- gas-phase dissociative ionization e⁻ + PCl2(OtBu) → PCl2⁺ + OtBu + 2 e⁻: ωB97M-V//ωB97X-D3(BJ) (remark: not checked against measurements) 0 K thermochemical threshold energy 12.22 eV